- the aqueous cleavage of the Si-O bond of SiF3-OZr(OH)3 (a cluster model of a silicate of Zr) by water, 3 further explicit waters, in pure water, associative path: ωB97M-V/C-PCM//B3LYP-D4 (remark: this method missed its lab check; includes the metal's uptake of water; the metal may hold too few waters; forms with a further bridge, which can be much lower, were left out) Gibbs energy of the third intermediate relative to the separated reactants (adduct, 25 °C) -47.4 kJ/mol, Gibbs energy of the fourth intermediate relative to the separated reactants (adduct, 25 °C) -35.4 kJ/mol, Gibbs energy of the fifth transition state relative to the separated reactants (Si-O breaks, 25 °C) -17.9 kJ/mol, Gibbs energy of the product complex relative to the separated reactants (25 °C) -51.4 kJ/mol
- niobium nitride (Nb2N) (No. 162), interstitial Zn (Zn_{i}) diffusion: RPBE on r2SCAN geometries (remark: not checked against measurements) migration barrier (within the (001) plane) 1.38 eV, migration barrier (in all three dimensions) 2.85 eV, solution energy at the highest saddle (against bulk Zn) 6.05 eV, energy of the true interstitial above the lowest form, where it takes a host atom's site 0.19 eV, migration barrier as a true interstitial, never resting on a host atom's site 1.19 eV
- bare Ta(110), ordered monolayer of the sulfonic acid C10H5F17O3S (R-SO3H → RSO3* + ½ H2, R = 1H,1H,2H,2H-perfluorodecyl): optB88-vdW on rev-vdW-DF2 geometries (remark: not checked against measurements; a small difference, which magnifies errors) reaction energy per added molecule (on going from 2.61 to 3.26 per nm², negative if favourable) -4.4 eV, reaction energy per added molecule (on going from 3.26 to 3.72 per nm², negative if favourable) -3.1 eV
- wurtzite GaN (No. 186), As_{N}–Zn_{Ga} pair, most stable geometry for each charge state: r2SCAN (remark: not checked against measurements) transition level above valence band (0/-1) 1.10 eV, pressure coefficient of the transition level's height above the valence band (0/-1) 6 meV/GPa, pressure coefficient of the transition level's depth below the conduction band (0/-1) 29 meV/GPa
- 1T-HfS2 (P-3m1), Ba on Hf's site: r2SCAN+rVV10 with HSE06 band edges transition level above valence band (+2/0) 0.63 eV, transition level below conduction band (+2/0) 1.23 eV
- CH3OH* → CH2OH* + H* over the clean Al-terminated D023-ZrAl3(110) surface: RPBE//rev-vdW-DF2 (remark: not checked against measurements) reaction energy (each species adsorbed separately) 0.04 eV
- zinc-blende SiGe (F-43m), interstitial Mn, an ordered alloy, charge +1, spin 2, about C3v symmetry, nucleus: Ge with 4 Si at 2.39 to 2.47 Å and 1 Mn at 2.83 Å, 2.83 Å from the atom with the most spin, mean of 3 alike: HSE06 net spin on the atom (in its Voronoi cell) -0.019 electrons, net s spin on the atom (in its PAW sphere) 0.001 electrons, net p spin on the atom (in its PAW sphere) -0.012 electrons, net d spin on the atom (in its PAW sphere) 0.002 electrons
- the aqueous cleavage of the Si-N bond of Si(CH3)(NH2)2-NHSiH3 (a cluster model of SiCN) by two HF, 3 further explicit waters, etchant at 1 mol/L, its parts already together, associative path: PBE0-D3(BJ)/SMD//B3LYP-D4 (remark: this method missed its lab check; the change with temperature is unreliable; probably overstates the barrier, as another protonated group would leave first; ωB97M-V's Si-N barriers are far below those from measured etch rates) log10 of the Eyring rate per bond in s⁻¹ (80 °C, 1 mol/L of preassociated etchant) 6.4
- NH3-aided aqueous reaction of water with the SiGe model cluster Ge(SiH3)2(OH)-SiH3 that breaks the Ge–Si bond, microsolvated by 3 extra waters, 1 mol/L etchant, associative route: LC-ωPBE-D3(BJ)/SMD//B3LYP-D4 (remark: this method missed its lab check; the change with temperature is unreliable; ωB97M-V's barriers for Ge and SiGe are far above those from measured etch rates) log10 of the Eyring rate per bond in s⁻¹ (80 °C, 1 mol/L of etchant) -8.0
- a-HfO2 surface, OH coverage 6.7 nm⁻², reaction O-H* + TaCl5 → O-TaCl4* + HCl (first ligand exchange), 1.19 nm² supercell: r2SCAN+rVV10 (remark: this method missed its lab check on barriers; a higher saddle may lie on the way; one patch of a glass that a learned potential made; the saddle covers only a later part of the step; the saddle may be that of another motion) activation barrier (from an intermediate) 0.58 eV, transition-state energy (relative to the separated reactants) -1.85 eV, overall barrier (largest rise from any state to a later one, desorption included) 0.61 eV
- cassiterite (SnO2), Al_{Sn}–In_{Sn} pair, most stable geometry for each charge state: HSE06 (remark: the pair may not be bound; not checked against measurements) lowest principal value of the elastic dipole (positive if it expands the crystal) (charge -2, Fermi level at the valence band top) -5.8 eV, middle principal value of the elastic dipole (positive if it expands the crystal) (charge -2, Fermi level at the valence band top) -3.6 eV, highest principal value of the elastic dipole (positive if it expands the crystal) (charge -2, Fermi level at the valence band top) -0.8 eV
- the reaction chd* → cyclo[CH2CHCHCHCHCH]* + H* on Ru(0001) precovered with 1.9 (Cp) per nm², 1.59 nm² cell, chd: 1,3-cyclohexadiene: optB88-vdW//rev-vdW-DF2 (remark: the same calculation in rev-vdW-DF2 missed its lab check on clean surfaces' barriers; any barrier to entering the layer is left out) energy of the transition state relative to the gas-phase reactant -1.73 eV